Formula, Space group, Functional, "Theoretical direct bandgap Eg,dir (G0W0 with SOC) [eV]", Lowest direct bandgap relative to the fundamental bandgap (one-shot GW with spin-orbit interaction) [eV]
gallium nitride, -, G0W0@r2SCAN (with r2SCAN's spin-orbit coupling added), 3.50, 0.00
calcite LuBO3, R-3c, G0W0@r2SCAN (with r2SCAN's spin-orbit coupling added), 8.25, 0.32